Computed values

r2SCAN+rVV10 shifted to the HSE06 gap predicts that CsRb2Cu3As2 (space group R-3m, no. 166) has a refractive index in the long-wavelength limit of 2.60, an electronic contribution to the dielectric constant of 6.75, a n(589 nm) of 3.21, an optical birefringence (λ → ∞) of 0.106, a birefringence at 589 nm of 0.414 and a direct absorption onset at α = 1 μm⁻¹ of 2.06 eV.